Relaxed structures from a DFT study of interstitial O at the C core of the basal 90° Shockley partial in SiC (P63mc)

They can include metastable forms and reference structures, such as a clean host or a free molecule. Learned potentials proposed many of the starting structures, and made any amorphous part.

The host after the guest has left (448 C and 448 Si atoms), relaxed in r2SCAN with forces of up to 0.21 eV/Å left:
896
Lattice="19.5527 -20.1928 -1.5565 17.7566 20.1928 1.5522 0 0 12.3107" pbc="T T T"
C 17.572 -17.968 -0.024
Si 19.361 -17.343 -0.023
C 19.449 -15.45 -0.021
Si 15.936 -14.798 -0.018
Si 21.236 -14.823 -0.023
C 15.968 -12.908 -0.015
C 21.281 -12.921 -0.02
Si 14.205 -12.278 -0.012
Si 19.51 -12.289 -0.017
Si 24.848 -12.308 -0.022
C 14.206 -10.405 -0.01
C 19.522 -10.398 -0.013
C 24.864 -10.398 -0.016
Si 12.431 -9.792 -0.008
Si 17.745 -9.769 -0.01
Si 23.084 -9.756 -0.014
Si 28.433 -9.768 -0.016
C 12.418 -7.919 -0.009
C 17.726 -7.878 -0.007
C 23.079 -7.846 -0.01
C 28.444 -7.837 -0.01
Si 8.884 -7.328 -0.014
Si 14.181 -7.293 -0.004
Si 19.495 -7.244 -0.008
Si 24.861 -7.201 -0.009
Si 30.236 -7.213 -0.019
C 8.887 -5.463 -0.022
C 14.146 -5.422 0.001
C 19.445 -5.355 -0.005
C 24.834 -5.288 -0.004
C 30.263 -5.294 -0.023
Si 10.653 -4.871 -0.003
Si 5.418 -4.786 -0.014
Si 15.888 -4.757 0
Si 21.209 -4.708 -0.007
Si 32.083 -4.695 -0.016
Si 26.623 -4.621 0.03
C 10.655 -3.026 0.007
C 5.505 -2.897 -0.011
C 15.793 -2.866 0.006
C 21.096 -2.813 -0.009
C 32.164 -2.788 -0.023
Si 8.946 -2.412 -0.047
Si 14.008 -2.269 0.017
Si 3.784 -2.228 -0.008
Si 19.278 -2.201 -0.002
Si 24.648 -2.117 0.012
Si 30.376 -2.111 -0.033
C 13.791 -0.382 0.03
C 3.974 -0.335 0.004
C 19.067 -0.316 0.001
C 36.003 -0.307 -0.018
C 26.568 -2.687 0.09
Si 11.962 0.181 0.124
Si 27.17 0.538 0.369
Si 8.548 0.153 1.407
Si 25.081 0.535 1.404
C 20.219 -17.98 1.519
Si 22.024 -17.359 1.519
C 22.109 -15.463 1.518
C 16.802 -15.435 1.519
Si 18.579 -14.809 1.517
Si 23.908 -14.846 1.515
C 13.324 -12.884 1.527
C 18.621 -12.914 1.521
C 23.948 -12.936 1.518
Si 16.855 -12.285 1.523
Si 22.174 -12.294 1.52
C 11.549 -10.41 1.531
C 16.862 -10.402 1.527
C 22.191 -10.394 1.524
C 27.539 -10.414 1.523
Si 9.774 -9.803 1.53
Si 15.087 -9.782 1.53
Si 20.409 -9.763 1.526
Si 25.761 -9.757 1.523
C 9.768 -7.935 1.523
C 15.07 -7.901 1.533
C 20.395 -7.864 1.53
C 25.765 -7.835 1.528
Si 11.536 -7.326 1.534
Si 16.831 -7.262 1.533
Si 22.171 -7.227 1.529
Si 27.551 -7.192 1.533
C 11.52 -5.464 1.54
C 6.272 -5.429 1.524
C 16.783 -5.378 1.538
C 22.125 -5.333 1.532
C 27.56 -5.272 1.545
Si 8.041 -4.842 1.526
Si 13.262 -4.801 1.54
Si 18.536 -4.73 1.535
Si 23.898 -4.678 1.533
Si 29.387 -4.66 1.53
C 8.098 -2.952 1.514
C 2.892 -2.861 1.53
C 18.425 -2.837 1.538
C 23.782 -2.783 1.536
C 29.456 -2.763 1.529
Si 6.394 -2.264 1.518
Si 16.623 -2.224 1.547
Si 21.947 -2.176 1.534
Si 33.117 -2.177 1.52
C 6.67 -0.383 1.529
C 1.332 -0.315 1.534
C 21.7 -0.294 1.532
C 33.356 -0.284 1.493
Si 3.134 0.308 1.536
Si 19.901 0.326 1.542
Si 35.155 0.333 1.513
Si 29.924 0.392 1.519
C 8.804 2.053 1.494
C 3.33 2.199 1.531
C 19.727 2.219 1.543
Si 10.678 2.649 1.534
Si 5.149 2.809 1.523
Si 16.146 2.81 1.547
Si 21.469 2.865 1.541
Si 31.854 2.891 1.537
C 10.647 4.593 1.535
C 5.232 4.706 1.527
C 16.06 4.702 1.544
C 21.395 4.75 1.546
C 31.918 4.778 1.538
Si 7.04 5.313 1.519
Si 12.44 5.274 1.541
Si 17.832 5.35 1.544
Si 28.424 5.458 1.547
C 7.07 7.231 1.531
C 12.429 7.197 1.541
C 17.794 7.246 1.544
C 23.118 7.286 1.549
C 28.424 7.324 1.544
Si 10.647 7.838 1.538
Si 16.007 7.86 1.543
Si 21.341 7.89 1.546
C 10.655 9.76 1.541
C 16.005 9.757 1.543
C 21.331 9.77 1.544
C 26.644 9.782 1.545
Si 14.227 10.392 1.543
Si 19.559 10.398 1.543
Si 24.869 10.394 1.545
C 14.252 12.301 1.544
C 19.577 12.291 1.543
C 24.87 12.266 1.542
Si 16.041 12.925 1.543
Si 21.353 12.909 1.542
C 16.098 14.82 1.544
C 21.399 14.793 1.541
Si 17.894 15.449 1.543
C 18.005 17.346 1.544
Si 16.255 17.991 1.542
C 13.195 -2.927 1.551
Si 11.429 -2.32 1.557
Si 27.664 -2.096 1.605
C 11.157 -0.51 1.607
C 16.4 -0.339 1.561
Si 14.571 0.267 1.589
C 14.373 2.16 1.552
C 30.08 2.286 1.554
C 24.91 2.387 1.551
Si 26.661 2.992 1.601
C 26.663 4.848 1.573
Si 23.146 5.406 1.552
Si 26.65 7.92 1.551
C 28.155 -0.241 1.735
Si 24.689 -2.121 3.044
C 30.817 -0.252 3.009
C 24.415 -0.238 3.001
Si 22.56 0.36 3.049
Si 32.559 0.358 3.044
Si 7.884 2.744 3.018
C 7.933 4.65 3.049
C 17.566 -17.966 3.055
Si 19.355 -17.341 3.055
C 19.444 -15.448 3.056
Si 15.946 -14.784 3.06
Si 21.232 -14.82 3.055
C 15.975 -12.9 3.063
C 21.278 -12.919 3.058
Si 14.207 -12.28 3.067
Si 19.508 -12.289 3.061
Si 24.85 -12.309 3.056
C 14.208 -10.408 3.069
C 19.521 -10.398 3.065
C 24.866 -10.399 3.062
Si 12.434 -9.798 3.069
Si 17.743 -9.77 3.067
Si 23.085 -9.756 3.063
Si 28.433 -9.765 3.064
C 12.423 -7.93 3.068
C 17.725 -7.879 3.071
C 23.08 -7.846 3.067
C 28.444 -7.835 3.073
Si 8.89 -7.341 3.062
Si 14.181 -7.292 3.072
Si 19.494 -7.245 3.07
Si 24.862 -7.202 3.067
Si 30.236 -7.212 3.073
C 8.896 -5.48 3.056
C 14.146 -5.419 3.077
C 19.443 -5.356 3.073
C 24.837 -5.291 3.069
C 30.265 -5.294 3.081
Si 10.644 -4.854 3.077
Si 5.421 -4.787 3.062
Si 15.886 -4.754 3.077
Si 21.207 -4.71 3.071
Si 32.089 -4.702 3.07
Si 26.626 -4.624 3.074
C 10.637 -2.977 3.104
C 5.515 -2.896 3.058
C 15.787 -2.862 3.085
C 21.09 -2.818 3.072
C 32.183 -2.807 3.072
C 26.576 -2.69 3.077
Si 8.926 -2.328 3.058
Si 13.995 -2.26 3.094
Si 3.792 -2.23 3.065
Si 19.274 -2.202 3.076
Si 30.413 -2.115 3.065
C 13.708 -0.382 3.147
C 3.997 -0.335 3.066
C 19.055 -0.318 3.074
C 35.994 -0.304 3.063
Si 0.495 0.322 3.076
Si 5.806 0.272 3.058
Si 17.254 0.305 3.087
C 11.643 2.078 3.091
C 6.038 2.158 3.057
C 17.07 2.198 3.082
C 22.356 2.247 3.082
C 32.705 2.252 3.069
C 27.524 2.376 3.147
Si 13.437 2.756 3.089
Si 18.824 2.84 3.079
Si 24.071 2.931 3.101
Si 34.479 2.869 3.066
Si 29.274 2.998 3.089
C 13.363 4.658 3.082
C 18.739 4.728 3.081
C 24.03 4.803 3.101
C 29.297 4.85 3.081
Si 9.745 5.258 3.069
Si 15.146 5.321 3.082
Si 20.498 5.374 3.083
Si 25.781 5.447 3.107
Si 31.067 5.434 3.078
C 9.752 7.192 3.076
C 15.115 7.227 3.082
C 20.462 7.264 3.084
C 25.769 7.315 3.093
Si 13.325 7.843 3.08
Si 7.974 7.858 3.072
Si 18.681 7.877 3.082
Si 23.994 7.909 3.088
Si 29.309 7.919 3.084
C 13.329 9.754 3.081
C 18.673 9.765 3.081
C 23.985 9.777 3.083
Si 11.552 10.409 3.08
Si 16.898 10.395 3.081
Si 22.214 10.399 3.082
C 11.569 12.335 3.083
C 16.922 12.294 3.081
C 22.225 12.283 3.081
Si 13.367 12.944 3.081
Si 18.703 12.92 3.081
Si 23.998 12.887 3.079
C 13.413 14.845 3.081
C 18.758 14.81 3.081
Si 20.543 15.437 3.08
Si 15.223 15.463 3.081
C 15.328 17.362 3.08
Si 18.91 17.981 3.083
Si 11.788 0.175 3.169
Si 27.874 0.563 3.44
Si 8.444 0.123 4.362
Si 29.967 0.538 4.467
C 8.8 2.041 4.502
C 20.218 -17.978 4.589
Si 22.022 -17.356 4.589
C 22.108 -15.461 4.59
C 16.799 -15.437 4.598
Si 18.577 -14.81 4.597
Si 23.907 -14.844 4.587
C 13.321 -12.892 4.606
C 18.62 -12.914 4.6
C 23.947 -12.935 4.592
Si 16.855 -12.284 4.603
Si 22.174 -12.293 4.596
C 11.552 -10.412 4.609
C 16.861 -10.402 4.607
C 22.191 -10.394 4.601
C 27.539 -10.412 4.599
Si 9.776 -9.809 4.607
Si 15.087 -9.78 4.608
Si 20.41 -9.762 4.604
Si 25.761 -9.755 4.601
C 9.772 -7.947 4.599
C 15.069 -7.898 4.612
C 20.397 -7.862 4.608
C 25.763 -7.832 4.606
Si 11.539 -7.334 4.604
Si 16.83 -7.262 4.611
Si 22.174 -7.224 4.607
Si 27.547 -7.182 4.612
C 11.526 -5.474 4.607
C 6.268 -5.444 4.598
C 16.782 -5.378 4.615
C 22.132 -5.327 4.609
C 27.538 -5.247 4.624
Si 8.038 -4.866 4.588
Si 13.266 -4.81 4.618
Si 18.536 -4.73 4.613
Si 23.909 -4.671 4.606
Si 29.342 -4.609 4.606
C 8.084 -2.995 4.567
C 2.897 -2.859 4.605
C 13.212 -2.931 4.633
C 18.425 -2.838 4.616
C 23.817 -2.768 4.598
C 29.339 -2.635 4.601
Si 6.393 -2.29 4.6
Si 16.627 -2.222 4.621
Si 21.959 -2.174 4.603
Si 33.127 -2.178 4.602
C 6.643 -0.4 4.6
C 1.363 -0.316 4.615
C 16.421 -0.337 4.626
C 21.703 -0.294 4.579
C 33.356 -0.286 4.598
Si 3.187 0.303 4.627
Si 14.605 0.276 4.638
Si 19.903 0.326 4.6
Si 35.152 0.335 4.604
Si 25.121 0.386 4.6
C 3.353 2.193 4.616
C 14.396 2.169 4.623
C 19.722 2.219 4.617
C 24.957 2.285 4.633
C 30.137 2.389 4.617
Si 10.687 2.664 4.603
Si 5.18 2.79 4.615
Si 16.16 2.817 4.62
Si 21.463 2.866 4.617
Si 31.887 2.934 4.611
C 10.648 4.602 4.614
C 5.242 4.694 4.611
C 16.068 4.707 4.62
C 21.393 4.752 4.621
C 26.661 4.835 4.649
C 31.937 4.807 4.614
Si 7.05 5.3 4.599
Si 12.446 5.28 4.618
Si 17.837 5.353 4.62
Si 23.139 5.419 4.628
Si 28.424 5.447 4.63
C 7.074 7.224 4.609
C 12.431 7.202 4.619
C 17.797 7.249 4.621
C 23.114 7.294 4.626
C 28.425 7.316 4.624
Si 10.649 7.843 4.614
Si 16.01 7.863 4.619
Si 21.339 7.894 4.622
Si 26.651 7.917 4.629
C 10.656 9.763 4.618
C 16.006 9.759 4.619
C 21.33 9.773 4.62
C 26.645 9.779 4.622
Si 14.228 10.395 4.618
Si 19.559 10.399 4.62
Si 24.87 10.391 4.621
C 14.252 12.304 4.62
C 19.577 12.291 4.62
C 24.872 12.264 4.617
Si 16.042 12.926 4.62
Si 21.353 12.909 4.619
C 16.098 14.821 4.62
C 21.401 14.795 4.618
Si 17.894 15.451 4.62
C 18.004 17.349 4.621
Si 16.252 17.992 4.62
Si 11.451 -2.385 4.668
Si 27.383 -2.066 4.672
Si 26.667 2.973 4.674
C 26.896 -0.234 4.798
C 11.04 -0.562 4.87
C 9.523 -0.573 5.633
C 17.57 -17.968 6.129
Si 19.358 -17.342 6.128
C 19.447 -15.449 6.133
Si 15.935 -14.798 6.138
Si 21.234 -14.821 6.131
C 15.969 -12.908 6.141
C 21.279 -12.92 6.135
Si 14.205 -12.279 6.143
Si 19.509 -12.289 6.138
Si 24.849 -12.308 6.13
C 14.207 -10.407 6.146
C 19.521 -10.398 6.142
C 24.865 -10.398 6.138
Si 12.432 -9.796 6.149
Si 17.744 -9.769 6.145
Si 23.084 -9.756 6.141
Si 28.433 -9.765 6.139
C 17.727 -7.878 6.148
C 23.079 -7.846 6.145
C 28.444 -7.836 6.146
Si 8.888 -7.355 6.136
Si 19.495 -7.244 6.147
Si 24.861 -7.2 6.146
Si 30.236 -7.212 6.137
C 8.9 -5.505 6.12
C 19.446 -5.355 6.15
C 30.263 -5.294 6.132
Si 5.415 -4.806 6.135
Si 21.21 -4.709 6.147
Si 32.083 -4.695 6.139
C 5.5 -2.919 6.125
C 21.098 -2.813 6.145
C 32.163 -2.788 6.132
Si 8.999 -2.397 6.054
Si 3.795 -2.235 6.148
Si 30.375 -2.111 6.122
C 19.075 -0.315 6.15
C 24.237 -0.262 6.104
C 36.006 -0.306 6.133
C 30.638 -0.219 6.074
Si 0.493 0.323 6.141
Si 22.494 0.35 6.13
Si 32.491 0.368 6.116
C 11.694 2.109 6.148
C 32.692 2.254 6.148
Si 7.953 2.7 6.101
Si 34.473 2.866 6.147
C 7.954 4.631 6.125
Si 9.756 5.271 6.147
Si 7.975 7.861 6.148
C 12.419 -7.925 6.15
Si 14.18 -7.291 6.153
C 14.145 -5.416 6.16
C 24.834 -5.288 6.152
Si 10.661 -4.901 6.16
Si 15.889 -4.755 6.156
Si 26.623 -4.621 6.185
C 10.676 -3.075 6.182
C 15.796 -2.865 6.164
C 26.568 -2.686 6.245
Si 14.015 -2.262 6.172
Si 19.281 -2.201 6.15
Si 24.648 -2.117 6.167
C 13.811 -0.375 6.186
C 4.065 -0.343 6.181
Si 5.946 0.242 6.217
Si 12.015 0.218 6.23
Si 17.266 0.307 6.16
C 6.093 2.137 6.158
C 17.072 2.2 6.162
C 22.346 2.246 6.153
C 27.513 2.354 6.226
Si 13.47 2.785 6.155
Si 18.827 2.84 6.159
Si 24.065 2.935 6.155
Si 29.266 2.946 6.172
C 13.38 4.679 6.158
C 18.74 4.728 6.16
C 24.026 4.805 6.16
C 29.291 4.819 6.167
Si 15.158 5.332 6.157
Si 20.5 5.373 6.161
Si 25.781 5.444 6.181
Si 31.061 5.423 6.156
C 9.755 7.201 6.153
C 15.122 7.234 6.158
C 20.463 7.264 6.161
C 25.769 7.313 6.17
Si 13.331 7.851 6.156
Si 18.682 7.877 6.16
Si 23.993 7.907 6.165
Si 29.31 7.918 6.161
C 13.333 9.757 6.157
C 18.673 9.765 6.159
C 23.985 9.775 6.16
Si 11.554 10.406 6.157
Si 16.898 10.395 6.158
Si 22.213 10.396 6.159
C 11.575 12.325 6.161
C 16.921 12.295 6.159
C 22.222 12.278 6.157
Si 13.37 12.942 6.161
Si 18.702 12.919 6.158
Si 23.996 12.877 6.155
C 13.419 14.842 6.163
C 18.758 14.81 6.158
Si 20.544 15.437 6.157
Si 15.226 15.462 6.16
C 15.334 17.36 6.16
Si 18.915 17.981 6.16
Si 27.17 0.537 6.525
Si 9.438 0.21 7.414
Si 8.035 -4.879 7.641
C 8.077 -3.033 7.572
C 33.355 -0.285 7.645
Si 25.08 0.535 7.56
C 8.974 2.1 7.588
C 20.216 -17.98 7.666
Si 22.021 -17.358 7.663
C 22.109 -15.462 7.667
C 16.802 -15.435 7.675
Si 18.579 -14.81 7.672
Si 23.909 -14.845 7.661
C 13.324 -12.885 7.683
C 18.621 -12.914 7.676
C 23.948 -12.935 7.669
Si 16.855 -12.285 7.679
Si 22.175 -12.294 7.674
C 11.55 -10.412 7.688
C 16.862 -10.402 7.682
C 22.191 -10.394 7.679
C 27.539 -10.414 7.677
Si 9.774 -9.806 7.688
Si 15.087 -9.783 7.685
Si 20.409 -9.763 7.682
Si 25.761 -9.757 7.678
C 9.768 -7.94 7.683
C 15.071 -7.901 7.688
C 20.396 -7.864 7.685
C 25.764 -7.834 7.684
Si 11.537 -7.332 7.696
Si 16.832 -7.263 7.688
Si 22.171 -7.227 7.685
Si 27.551 -7.192 7.689
C 6.261 -5.452 7.675
C 11.522 -5.474 7.706
C 16.786 -5.379 7.692
C 22.126 -5.333 7.687
C 27.56 -5.271 7.701
Si 13.257 -4.797 7.698
Si 18.54 -4.731 7.69
Si 23.898 -4.678 7.689
Si 29.387 -4.66 7.685
C 2.89 -2.869 7.679
C 13.192 -2.908 7.711
C 18.433 -2.838 7.691
C 23.783 -2.783 7.691
C 29.456 -2.763 7.685
Si 6.375 -2.356 7.674
Si 11.423 -2.32 7.706
Si 16.637 -2.222 7.699
Si 21.948 -2.176 7.689
Si 33.116 -2.178 7.674
C 1.335 -0.317 7.676
C 16.435 -0.337 7.704
C 21.701 -0.294 7.687
Si 3.14 0.305 7.678
Si 14.632 0.281 7.72
Si 19.903 0.327 7.697
Si 35.153 0.334 7.663
Si 29.924 0.392 7.675
C 3.339 2.197 7.678
C 14.391 2.173 7.707
C 19.726 2.219 7.699
C 30.079 2.286 7.71
C 24.91 2.387 7.707
Si 5.168 2.799 7.671
Si 10.76 2.753 7.678
Si 16.159 2.82 7.702
Si 21.469 2.865 7.696
Si 31.854 2.891 7.693
C 5.239 4.7 7.675
C 10.688 4.654 7.69
C 16.068 4.71 7.699
C 21.395 4.751 7.701
C 26.663 4.848 7.729
C 31.917 4.777 7.694
Si 7.049 5.306 7.66
Si 12.468 5.309 7.697
Si 17.838 5.354 7.699
Si 23.146 5.406 7.707
Si 28.424 5.458 7.702
C 7.073 7.228 7.679
C 12.442 7.22 7.696
C 17.798 7.249 7.699
C 23.118 7.286 7.705
C 28.425 7.322 7.699
Si 10.652 7.846 7.694
Si 16.011 7.865 7.698
Si 21.341 7.889 7.701
Si 26.65 7.917 7.707
C 10.657 9.765 7.696
C 16.007 9.76 7.698
C 21.33 9.768 7.698
C 26.644 9.779 7.701
Si 14.228 10.395 7.698
Si 19.558 10.396 7.698
Si 24.868 10.387 7.699
C 14.252 12.302 7.699
C 19.575 12.288 7.697
C 24.869 12.257 7.694
Si 16.041 12.925 7.698
Si 21.35 12.903 7.696
C 16.098 14.82 7.698
C 21.395 14.786 7.694
Si 17.894 15.448 7.697
C 18.005 17.345 7.696
Si 16.255 17.991 7.695
Si 27.664 -2.095 7.761
C 6.737 -0.52 7.85
C 11.2 -0.431 7.761
Si 26.661 2.992 7.756
C 28.155 -0.241 7.891
C 8.225 -0.505 8.599
Si 8.809 -2.332 9.108
Si 7.916 2.734 9.133
C 17.567 -17.968 9.209
Si 19.357 -17.343 9.208
C 19.446 -15.45 9.211
Si 15.946 -14.785 9.216
Si 21.234 -14.822 9.208
C 15.975 -12.9 9.219
C 21.279 -12.92 9.212
Si 14.207 -12.281 9.223
Si 19.509 -12.29 9.216
Si 24.851 -12.312 9.209
C 14.208 -10.408 9.225
C 19.521 -10.398 9.22
C 24.866 -10.4 9.216
Si 12.434 -9.798 9.227
Si 17.744 -9.771 9.223
Si 23.085 -9.757 9.219
Si 28.432 -9.767 9.219
C 12.424 -7.93 9.229
C 17.726 -7.879 9.226
C 23.08 -7.847 9.223
C 28.443 -7.836 9.228
Si 8.885 -7.334 9.218
Si 14.183 -7.294 9.226
Si 19.495 -7.245 9.225
Si 24.862 -7.202 9.223
Si 30.236 -7.212 9.229
C 8.883 -5.472 9.205
C 14.15 -5.419 9.228
C 19.444 -5.356 9.229
C 24.837 -5.292 9.224
C 30.265 -5.295 9.237
Si 5.411 -4.811 9.221
Si 10.625 -4.834 9.219
Si 15.892 -4.756 9.231
Si 21.208 -4.71 9.227
Si 32.089 -4.702 9.225
Si 26.626 -4.624 9.23
C 5.495 -2.936 9.219
C 10.583 -2.94 9.23
C 15.801 -2.864 9.236
C 21.092 -2.818 9.228
C 32.183 -2.807 9.227
C 26.576 -2.691 9.233
Si 14.02 -2.26 9.243
Si 3.78 -2.244 9.217
Si 19.278 -2.202 9.232
Si 24.688 -2.121 9.2
Si 30.414 -2.116 9.221
C 3.938 -0.346 9.217
C 19.06 -0.318 9.231
C 30.818 -0.252 9.165
C 35.989 -0.305 9.212
C 24.414 -0.238 9.157
Si 5.728 0.246 9.228
Si 0.486 0.32 9.219
Si 17.263 0.307 9.244
Si 22.559 0.36 9.206
Si 32.56 0.357 9.199
C 6.045 2.139 9.19
C 11.672 2.105 9.248
C 17.071 2.2 9.242
C 22.355 2.247 9.238
C 32.705 2.252 9.225
Si 18.825 2.841 9.237
Si 34.479 2.868 9.221
Si 29.274 2.997 9.245
C 7.943 4.65 9.18
C 13.377 4.676 9.238
C 18.739 4.729 9.238
C 29.297 4.85 9.236
Si 9.753 5.271 9.223
Si 15.156 5.33 9.24
Si 20.499 5.374 9.239
Si 31.067 5.434 9.234
C 9.754 7.2 9.231
C 15.12 7.233 9.238
C 20.463 7.264 9.239
C 25.769 7.314 9.25
Si 7.975 7.857 9.224
Si 13.33 7.852 9.239
Si 18.681 7.877 9.238
Si 23.994 7.907 9.244
Si 29.309 7.917 9.24
C 13.331 9.759 9.238
C 18.672 9.764 9.237
C 23.985 9.775 9.239
Si 11.552 10.41 9.237
Si 16.898 10.395 9.238
Si 22.212 10.394 9.238
C 11.569 12.336 9.239
C 16.92 12.294 9.237
C 22.219 12.274 9.235
Si 13.367 12.944 9.237
Si 18.701 12.917 9.236
Si 23.992 12.873 9.233
C 13.413 14.845 9.236
C 18.756 14.807 9.235
Si 20.541 15.429 9.233
Si 15.223 15.462 9.236
C 15.328 17.361 9.233
Si 18.91 17.979 9.233
C 13.806 -0.374 9.261
Si 11.992 0.214 9.271
C 27.524 2.376 9.302
Si 13.459 2.781 9.251
Si 24.07 2.931 9.257
C 24.029 4.803 9.257
Si 25.781 5.447 9.263
Si 27.874 0.563 9.596
Si 8.288 0.278 10.41
Si 29.968 0.538 10.623
C 20.218 -17.98 10.746
Si 22.02 -17.357 10.742
C 22.109 -15.462 10.745
Si 23.908 -14.844 10.74
C 23.948 -12.935 10.747
Si 8.024 -4.84 10.738
C 8.064 -2.969 10.719
C 21.701 -0.294 10.737
C 8.725 2.137 10.698
Si 5.165 2.799 10.744
Si 7.05 5.294 10.744
C 16.8 -15.437 10.754
Si 18.579 -14.812 10.752
C 13.32 -12.891 10.761
C 18.621 -12.916 10.755
Si 16.856 -12.285 10.758
Si 22.175 -12.294 10.751
C 11.548 -10.409 10.764
C 16.862 -10.402 10.762
C 22.191 -10.395 10.757
C 27.538 -10.416 10.755
Si 9.773 -9.8 10.765
Si 15.088 -9.781 10.763
Si 20.41 -9.763 10.759
Si 25.761 -9.757 10.756
C 9.767 -7.931 10.759
C 15.07 -7.899 10.766
C 20.397 -7.863 10.763
C 25.763 -7.833 10.762
Si 11.534 -7.32 10.759
Si 16.832 -7.262 10.766
Si 22.174 -7.225 10.762
Si 27.547 -7.183 10.767
C 11.517 -5.454 10.755
C 6.262 -5.444 10.76
C 16.784 -5.379 10.77
C 22.132 -5.327 10.765
C 27.538 -5.248 10.779
Si 13.272 -4.816 10.768
Si 18.537 -4.731 10.769
Si 23.909 -4.671 10.762
Si 29.342 -4.61 10.762
C 2.891 -2.864 10.762
C 13.223 -2.944 10.774
C 18.427 -2.839 10.772
C 23.817 -2.768 10.755
C 29.339 -2.635 10.757
Si 11.466 -2.417 10.785
Si 6.364 -2.272 10.752
Si 16.63 -2.223 10.779
Si 21.959 -2.174 10.76
Si 33.127 -2.179 10.757
Si 27.383 -2.066 10.827
C 11.281 -0.569 10.825
C 6.513 -0.389 10.755
C 1.328 -0.317 10.764
C 16.426 -0.338 10.786
C 33.357 -0.286 10.754
Si 3.131 0.303 10.768
Si 14.617 0.277 10.802
Si 19.9 0.326 10.76
Si 35.153 0.334 10.759
Si 25.121 0.386 10.756
C 3.337 2.194 10.756
C 14.391 2.169 10.788
C 19.721 2.218 10.775
C 24.957 2.285 10.788
C 30.138 2.389 10.773
Si 10.656 2.658 10.762
Si 16.157 2.817 10.783
Si 21.463 2.865 10.774
Si 31.888 2.934 10.767
Si 26.667 2.973 10.83
C 10.645 4.602 10.768
C 5.238 4.698 10.752
C 16.067 4.707 10.778
C 21.392 4.752 10.778
C 26.661 4.835 10.805
C 31.937 4.806 10.77
Si 12.441 5.28 10.774
Si 17.836 5.352 10.778
Si 23.139 5.419 10.784
Si 28.424 5.448 10.786
C 7.074 7.22 10.76
C 12.43 7.202 10.774
C 17.797 7.248 10.777
C 23.114 7.294 10.782
C 28.424 7.316 10.78
Si 10.648 7.842 10.773
Si 16.01 7.863 10.778
Si 21.339 7.892 10.779
Si 26.651 7.918 10.786
C 10.656 9.763 10.774
C 16.006 9.759 10.777
C 21.328 9.77 10.777
C 26.644 9.78 10.78
Si 14.228 10.395 10.777
Si 19.557 10.396 10.777
Si 24.869 10.391 10.778
C 14.252 12.304 10.777
C 19.573 12.287 10.776
C 24.869 12.263 10.774
Si 16.041 12.925 10.776
Si 21.348 12.901 10.774
C 16.097 14.821 10.775
C 21.391 14.782 10.773
Si 17.893 15.449 10.774
C 18.003 17.347 10.773
Si 16.251 17.991 10.773
C 9.912 -0.241 11.038
C 26.896 -0.234 10.954
C 9.033 -0.553 12.107
C 30.639 -0.219 12.229
C 24.238 -0.262 12.26
Si 0.487 0.321 12.303
Si 5.796 0.273 12.308
Si 17.252 0.305 12.327
Si 22.495 0.35 12.286
Si 32.493 0.368 12.272
C 11.645 2.07 12.309
C 6.022 2.159 12.296
C 17.068 2.197 12.322
C 22.346 2.246 12.308
C 32.694 2.253 12.304
Si 7.864 2.728 12.258
Si 13.436 2.764 12.317
Si 18.824 2.838 12.317
Si 24.065 2.935 12.31
Si 29.266 2.946 12.328
Si 34.476 2.865 12.303
C 7.931 4.646 12.297
C 13.364 4.662 12.314
C 18.739 4.726 12.317
C 24.027 4.805 12.315
C 29.291 4.82 12.322
Si 9.742 5.256 12.306
Si 15.147 5.322 12.315
Si 20.499 5.373 12.318
Si 25.781 5.445 12.337
Si 31.06 5.424 12.312
C 9.752 7.192 12.31
C 15.116 7.227 12.315
C 20.462 7.263 12.318
C 25.768 7.313 12.326
Si 13.325 7.842 12.314
Si 7.974 7.855 12.304
Si 18.681 7.876 12.317
Si 23.993 7.908 12.321
Si 29.308 7.92 12.317
C 13.331 9.752 12.315
C 18.672 9.764 12.316
C 23.985 9.777 12.318
Si 11.554 10.404 12.314
Si 16.898 10.394 12.316
Si 22.213 10.396 12.316
C 11.575 12.324 12.317
C 16.92 12.294 12.315
C 22.222 12.278 12.314
Si 13.37 12.941 12.317
Si 18.701 12.918 12.314
Si 23.994 12.88 12.313
C 13.419 14.842 12.318
C 18.756 14.809 12.314
Si 20.542 15.433 12.313
Si 15.226 15.461 12.315
C 15.335 17.36 12.315
Si 18.908 17.979 12.314
C 27.513 2.355 12.381
